Relaxed structures from a DFT study of these cases:
- a 2-atom Zn cluster on Ir(111)
- a single Zn adatom on Ir(111)
- a 3-atom Zn cluster on Ir(111)
- a 4-atom Zn cluster on Ir(111)
- a 5-atom Zn cluster on Ir(111)
- a 6-atom Zn cluster on Ir(111)

They can include metastable forms and reference structures, such as a clean host or a free molecule. Learned potentials proposed many of the starting structures, and made any amorphous part.

A slab (Ir64Zn6), relaxed in RPBE with the first 32 atoms held:
70
Lattice="10.9924 0 0 5.4962 9.5197 0 0 0 25.4431" pbc="T T F"
Ir 1.375 0.794 2.027
Ir 4.122 0.794 2.027
Ir 6.871 0.794 2.027
Ir 9.619 0.794 2.027
Ir 2.748 3.173 2.027
Ir 5.496 3.173 2.027
Ir 8.244 3.173 2.027
Ir 10.992 3.173 2.027
Ir 4.122 5.553 2.027
Ir 6.871 5.553 2.027
Ir 9.619 5.553 2.027
Ir 12.367 5.553 2.027
Ir 5.496 7.933 2.027
Ir 8.244 7.933 2.027
Ir 10.992 7.933 2.027
Ir 13.74 7.933 2.027
Ir 2.748 1.586 4.272
Ir 5.496 1.586 4.272
Ir 8.244 1.586 4.272
Ir 10.992 1.586 4.272
Ir 4.122 3.966 4.272
Ir 6.871 3.966 4.272
Ir 9.619 3.966 4.272
Ir 12.367 3.966 4.272
Ir 5.496 6.347 4.272
Ir 8.244 6.347 4.272
Ir 10.992 6.347 4.272
Ir 13.74 6.347 4.272
Ir 6.871 8.727 4.272
Ir 9.619 8.727 4.272
Ir 12.367 8.727 4.272
Ir 15.115 8.727 4.272
Ir 8.24 0 6.48
Ir 10.992 0.005 6.485
Ir 4.12 2.379 6.476
Ir 6.878 2.374 6.474
Ir 9.617 2.385 6.498
Ir 12.36 2.381 6.479
Ir 5.496 4.766 6.477
Ir 8.25 4.756 6.49
Ir 10.988 4.758 6.492
Ir 13.735 4.765 6.48
Ir 6.875 7.136 6.484
Ir 9.624 7.141 6.498
Ir 12.366 7.142 6.487
Ir 15.111 7.138 6.476
Ir 8.248 9.516 6.482
Ir 10.993 9.519 6.482
Ir 9.617 0.743 8.715
Ir 1.371 0.794 8.674
Ir 4.121 0.83 8.72
Ir 6.87 0.81 8.677
Ir 2.773 3.164 8.672
Ir 5.494 3.173 8.672
Ir 8.187 3.179 8.708
Ir 11.042 3.169 8.719
Ir 4.136 5.548 8.673
Ir 6.836 5.54 8.721
Ir 9.607 5.546 8.706
Ir 12.403 5.531 8.72
Ir 5.482 7.936 8.678
Ir 13.773 7.947 8.72
Ir 8.21 7.954 8.716
Ir 11.003 7.962 8.706
Zn 9.672 2.352 10.749
Zn 8.176 6.322 10.812
Zn 12.441 7.128 10.807
Zn 9.605 8.775 10.814
Zn 11.095 4.654 10.866
Zn 10.311 6.713 12.16

A slab (Ir64Zn6), relaxed in PBEsol with the first 32 atoms held:
70
Lattice="10.834 0 0 5.417 9.3825 0 0 0 25.0764" pbc="T T F"
Ir 1.355 0.782 1.998
Ir 4.063 0.782 1.998
Ir 6.772 0.782 1.998
Ir 9.48 0.782 1.998
Ir 2.708 3.127 1.998
Ir 5.417 3.127 1.998
Ir 8.125 3.127 1.998
Ir 10.834 3.127 1.998
Ir 4.063 5.473 1.998
Ir 6.772 5.473 1.998
Ir 9.48 5.473 1.998
Ir 12.188 5.473 1.998
Ir 5.417 7.819 1.998
Ir 8.125 7.819 1.998
Ir 10.834 7.819 1.998
Ir 13.542 7.819 1.998
Ir 2.708 1.564 4.21
Ir 5.417 1.564 4.21
Ir 8.125 1.564 4.21
Ir 10.834 1.564 4.21
Ir 4.063 3.909 4.21
Ir 6.772 3.909 4.21
Ir 9.48 3.909 4.21
Ir 12.189 3.909 4.21
Ir 5.417 6.255 4.21
Ir 8.125 6.255 4.21
Ir 10.834 6.255 4.21
Ir 13.542 6.255 4.21
Ir 6.772 8.601 4.21
Ir 9.48 8.601 4.21
Ir 12.188 8.601 4.21
Ir 14.897 8.601 4.21
Ir 2.712 -0.001 6.391
Ir 5.418 -0.001 6.395
Ir 8.121 0.001 6.393
Ir 10.833 0.006 6.397
Ir 4.062 2.345 6.386
Ir 6.778 2.34 6.387
Ir 12.184 2.346 6.39
Ir 9.478 2.35 6.409
Ir 5.416 4.696 6.387
Ir 8.13 4.688 6.402
Ir 10.83 4.69 6.402
Ir 13.541 4.695 6.389
Ir 6.773 7.033 6.393
Ir 9.485 7.037 6.409
Ir 12.189 7.04 6.396
Ir 14.894 7.036 6.389
Ir 9.479 0.736 8.594
Ir 1.352 0.782 8.556
Ir 4.062 0.814 8.596
Ir 6.771 0.797 8.559
Ir 2.734 3.117 8.552
Ir 5.413 3.126 8.552
Ir 8.068 3.135 8.586
Ir 10.884 3.122 8.588
Ir 4.077 5.467 8.554
Ir 6.738 5.46 8.594
Ir 9.468 5.466 8.588
Ir 12.226 5.45 8.584
Ir 5.403 7.821 8.559
Ir 8.09 7.84 8.58
Ir 10.843 7.843 8.587
Ir 13.574 7.832 8.597
Zn 9.525 2.365 10.562
Zn 8.028 6.268 10.625
Zn 12.265 7.003 10.621
Zn 9.44 8.628 10.628
Zn 10.971 4.57 10.675
Zn 10.153 6.583 11.805
